Computed values

| Compound | Space group | Theory | a [Å] | Cell parameter along the b axis [Å] | Lattice constant c [Å] | ρ_calc [g/cc] | ⟨d_NN⟩ [Å] | Average bond length from Al to its 14 closest atoms [Å] |
|---|---|---|---|---|---|---|---|---|
| monoclinic Y3Ag2Al | C2/m | r2SCAN meta-GGA | 8.853 | 5.122 | 6.316 | 5.907 | 3.084 | 3.316 |